Computed values

HISS gives Sn_Ga + H near the interface of amorphous Al<sub>2</sub>O<sub>3</sub> on amorphous InGaZnO<sub>4</sub> (within non-crystalline InGaZnO<sub>4</sub>, 2.5 Å from interface no. 2) (remark: one site in one model; not checked against measurements) a binding energy with respect to atomic H (positive = exothermic binding) at E<sub>F</sub> = E<sub>V</sub> of amorphous InGaZnO<sub>4</sub> of 5.82 eV and a H binding energy with E<sub>F</sub> at midgap of a-InGaZnO<sub>4</sub> (free-atom reference, positive = bound) of 4.04 eV. r²SCAN predicts that the near-interfacial Se_Si defect with H incorporated in SiO<sub>2</sub>-on-Si(001) (3.7 Å from interface 1 on the Si side) (remark: one site in one model; not checked against measurements) has an E<sub>bind</sub> of H (isolated-atom reference, positive = stable against loss of the atom), same charge +1 with and without the atom of 2.67 eV, an E<sub>bind</sub> of H (isolated-atom reference, positive = stable against loss of the atom), same charge 0 with and without the atom of 2.45 eV, an E<sub>bind</sub> (isolated H atom reference, E<sub>F</sub> = E<sub>VBM</sub>(Si), > 0 if bound) of 2.64 eV, an E<sub>bind</sub> (isolated H atom reference, E<sub>F</sub> = E<sub>V</sub> + E<sub>g</sub>/2 of Si, > 0 if bound) of 2.67 eV and a hydrogen binding energy referenced to the free atom for a Fermi level at the silicon conduction band edge (positive when bound) of 2.56 eV. HSE06 gives O on N's site with added H near the interface of Si3N4 on the polar faces of GaN (in the GaN, 1.4 Å away from interface 1 with Si<sub>3</sub>N<sub>4</sub>, gallium face (0001)) (remark: one site in one model; not checked against measurements) a H binding energy E<sub>b</sub> (free-atom reference, positive if bound, E<sub>F</sub> at the GaN CBM) of 2.26 eV. HSE06 gives S_C–H complex near the SiO<sub>2</sub>/4H-SiC(11-20) interface (site 2.2 Å into 4H-SiC from slab interface 1) (remark: one site in one model; includes a wider rearrangement of the stack; not checked against measurements) a H binding energy E<sub>B</sub> w.r.t. the free atom in the p-type limit (E<sub>F</sub> at the VBM of 4H-SiC, positive means bound) of 2.94 eV.